First-principles data

formula & symmetry & case & method & remark & E_vac − EF [eV] & measured \\
\hline
GeSb2Te4 & - & Cd substituting for Sb (site 1 of 2) in a sheet, 1 in 8 & DFT-PBEsol & doubtful & 5.04 & - \\
ZnMn (110) & No. 221 & slab thickness = 10.4 Å & DFT-PBEsol & - & 4.76 & - \\
PtTiGe2 (010) & No. 26 & slab thickness = 6.5 Å & DFT-PBE & - & 4.78 & - \\
alpha-ditantalum carbide (10-10) & No. 164 & slab thickness = 10.7 Å & DFT-PBE & - & 3.66 & - \\
TiMoN & I41md & (110) surface, 7.4 Å film & r2SCAN+D3(BJ) & - & 3.44 & - \\
HfZr & R-3m & (10-10) surface, 4.5 Å film & DFT-PBEsol & - & 3.92 & - \\
rutile vanadium(IV) oxide (100) & No. 136 & slab thickness = 6.8 Å & DFT (LDA) & - & 5.90 & VO2 (P21/c): work function = 4.81 eV \\
GaSe (gallium(II) selenide) & - & substitutional Hg impurity at the Ga site in a sheet, biaxial strain ε∥ = -1%, Hg doping level 12.5% & PBE+D3(BJ) & doubtful & 5.77 & - \\
FeB-type zirconium monosilicide (010) & - & slab thickness = 3.8 Å & DFT-PBE & - & 3.97 & - \\
Sn2AgAu (10-10) & No. 164 & slab thickness = 3.7 Å & DFT (LDA) & - & 4.57 & - \\
MoS2 (molybdenum(IV) sulfide) & - & substitutional Cl impurity at the S site in a sheet, 12.5% Cl doping & DFT-r2SCAN & doubtful & 4.14 & - \\
Ag (elemental silver) & - & (111) surface, slab thickness = 4.8 Å & DFT-PBEsol & - & 4.56 & work function = 4.5 eV (single crystal, (111) face, 298 K, UPS secondary electron cutoff) \\
hcp cadmium metal (10-11) & - & slab thickness = 7.1 Å & DFT (LDA) & doubtful: the cells may differ in a second way, such as a distortion that only some of them made, so their differences needn't come from the stated change & 4.16 & Cd (A3, P63/mmc): work function = 4.1 eV \\
MoReSe4 & Pmma & sheet, 2 layers & DFT (LDA) & - & 4.48 & - \\
B2 MoW (110) & - & slab thickness = 17.8 Å & r2SCAN+rVV10 & - & 4.74 & - \\
AgInBi & Imm2 & (010) surface, 6.3 Å film & DFT-r2SCAN & - & 3.95 & - \\